DFT results

With PBEsol, we obtain for ordered Al0.5In0.5GaO3 (space group P-3m1, #164) (biaxial ε∥ = +0.5%, (0001) plane) a mean electron mass of 0.24 m_e.
Calculations on Li5Ta3Cr3 (space group Cmcm, #63) with PBE yield a net moment of 0.00 μB/atom.
Calculations on 4H-zinc(II) sulfide (P63mc starting geometry) with PBE yield an energy relative to the R3m (form 1) structure of 0.51 meV/atom.
Calculations on TiPtAl2 (space group Pmc21) with SCAN (remark: doubtful: it includes the strain energy of another functional's geometry) yield an energy of formation of -0.75 eV/atom.
With MACE-MPA-0 (machine-learned potential), we obtain for rock-salt strontium monotelluride (biaxial ε∥ = -1.6%, (001) plane) a lowest optical phonon at the zone centre (negative if imaginary) of 103.6 cm⁻¹.
Calculations on tetragonal barium titanium oxide (biaxial ε∥ = -0.5%, (001) plane) with PET-OMAD-S (machine-learned potential) yield an energy relative to the unstrained cell of 0.552 meV/atom and a mean in-plane stress, positive in tension of -1.379 GPa.
Calculations on Zn3S2Se (space group P3m1) with PBEsol yield a volume of 20.3 Å³/atom.
With PBEsol, we obtain for Ta3NiSi4 (space group Pm, #6) a mean distance from the Ta site to its first shell of neighbours of 2.725 Å.
With LDA, we obtain for Sc3GaO6 (space group R3, #146) a volume of 10.8 Å³/atom.
Calculations on niobium digermanide (space group I4/mmm, #139) with SevenNet-l3i5 (machine-learned potential) yield a volume of 16.7 Å³/atom.
Calculations on La3ScGe3 (space group P-6m2, #187) (at a pressure of 4.5 GPa) with PBE (remark: doubtful) yield a density of states within about 0.2 eV of the Fermi level of 0.379 states/eV per atom.
Calculations on lithium zinc niobate (space group P4_122, #91) (+1.6% strain along [001], no Poisson relaxation) with PBEsol yield a hole mass (harmonic mean over directions) of 2.507 m_e, an energy relative to the unstrained cell of 1.050 meV/atom and a uniaxial stress, positive in tension of 2.456 GPa.
Calculations on LuHf2Zr (space group Pmm2, #25) with PBEsol yield a lattice constant a of 3.219 Å, a lattice constant b of 5.074 Å, a lattice constant c of 5.597 Å, a density of 11.32 g/cm³ and a mean distance to the nearest neighbour of 3.131 Å.
With PET-OMat-S (machine-learned potential), we obtain for BaMn2HfO6 (space group R3, #146) a volume of 13.0 Å³/atom.
Calculations on PdNiSi2 (space group Pmn2_1, #31) (-1.2% uniaxial deformation along [010]) with PBEsol yield a theoretical band gap of 0.00 eV.
With LDA, we obtain for CoSbO3 (space group P4mm, #99) (biaxial ε∥ = +1.6%, (001) plane) a net moment of 0.00 μB/atom.
With PBEsol, we obtain for ordered AlSb0.75As0.25 (space group P-43m, #215) (remark: doubtful: it includes the strain energy of another functional's geometry) an energy of formation of -0.18 eV/atom.
Calculations on ordered Sc0.5In0.25Al0.25N (space group Pmmm, #47) with LDA yield a theoretical band gap of 0.75 eV.
With PBEsol, we obtain for Rb4SeS4 (space group P-43m) (remark: doubtful: it includes the strain energy of another functional's geometry) an energy of formation of -0.69 eV/atom.
Calculations on HfSn3O8 (space group C222, #21) (lattice fixed to that of HfTi3O8) with r²SCAN (remark: without LO-TO splitting) yield a top optical phonon of 953 cm-1.
Calculations on Bi2Ga2Al2O9 (space group Pbam) with PBEsol yield a volume of 12.4 Å³/atom.
With LDA (VWN), we obtain for neodymium monoselenide (space group Fm-3m, #225) (lattice fixed to that of NdTe) a net moment of 1.92 μB/atom.
Calculations on MnAu2 (space group I4/mmm, #139) (at a pressure of 15 GPa) with AM05 yield a net moment of 1.31 μB/atom. When MnAu2 (tetragonal, I4/mmm) at ambient pressure is measured, the saturation moment per atom is 1.13 μB (in a saturating field, field-induced ferromagnetic state, fields up to 300 kOe, pulsed-field magnetization).
Calculations on ordered CoTiSi0.5Ge0.5 (space group P-6m2, #187) with PET-OMat-S (machine-learned potential) yield a volume of 13.8 Å³/atom.